Computed values

Formula & Case & Theory & Remark & E_elec(PC) rel. to isolated reactants [kJ/mol] \\
\hline
aqueous hydrolysis of the Si–P bond in the Si(OH)3–PH2 cluster model of P-doped Si & extra explicit H2O: 3, medium: pure water, mechanism: associative & ωB97M-V/SMD//B3LYP-D4 & this method missed its lab check & -111.2 \\
the aqueous cleavage of the Ti-N bond of TiF3-NHTi(OH)3 (a cluster model of the oxidised surface of a nitride of Ti) by HF with H3O⁺ & 3 further explicit waters, etchant at 1 mol/L, its parts already together, a path on which the metal first binds the new group & ωB97M-V/SMD//B3LYP-D4 & this method missed its lab check; includes the metal's uptake of water; the metal may hold too few waters; forms with a further bridge, which can be much lower, were left out & -300.3 \\
Si–Si bond breaking by F⁻ attack on Si(OH)3-SiH2SiH3 in water (cluster model for Si) & explicit solvation by 3 further H2O, 1 mol dm⁻³ etchant, by an associative mechanism & ωB97M-V/SMD//B3LYP-D4 & this method missed its lab check & -145.9 \\
Zn-Te bond oxidation in an aqueous medium with Br2 as the oxidizing agent (ZnTe represented by a Zn(OH)(H2O)2-TeH cluster) & multistep oxidation in 1 M etchant with 3 extra explicit solvent waters & ωB97M-V/SMD//B3LYP-D4 & this method missed its lab check; a structure keeps a stray imaginary mode; includes the metal's uptake of water; the metal may hold too few waters & -275.4 \\
Si–N bond cleavage in the silicon nitride cluster model Si(NHSiH3)(OH)2-NHSiH3 by F⁻ with NH4⁺ in aqueous solution & 3 extra explicit H2O, [preassociated etchant] = 1 M, associative mechanism & ωB97M-V/SMD//B3LYP-D4 & this method missed its lab check & -68.8 \\